Calculated properties

[vdW-DF2] LaSn2 (space group P-3m1), lattice fixed to that of SrSn2: lowest Γ-point phonon frequency excluding acoustic modes (imaginary reported as negative) = 87.46 cm⁻¹
[PET-OMAD-S (machine-learned potential)] Ba3SSe2 (space group Immm) (remark: without LO-TO splitting): highest optical phonon frequency at Γ = 173 cm⁻¹
[MACE-MPA-0 (machine-learned potential)] BeCd2Zn5S8 (space group R3m): lowest Γ-point phonon frequency excluding acoustic modes (imaginary reported as negative) = 25.95 cm⁻¹
[EAM (force field)] Ti3Mo4 (space group R-3m): elastic constant C44 = 77.76 GPa, νH = 0.290, isotropic aggregate VP = 6.192 km/s, aggregate shear-wave velocity VS = 3.368 km/s, elastic-constant Debye temperature TD = 440.9 K